Crystal	Space group	System	Method	Remark	Result
TlLaIn2Cl6	R3	-	r²SCAN	doubtful: it relaxed to a cell whose proportions differ from the given one's by over 8%	formation energy -1.68 eV atom⁻¹
rhombohedral AlInO₃	R3c, No. 161	-1% biaxial strain in the (0001) plane	PET-MAD-S 1.6 (machine-learned potential)	-	elastic strain energy 3.208 meV atom⁻¹; average in-plane normal stress (+ tensile, − compressive) -5.080 GPa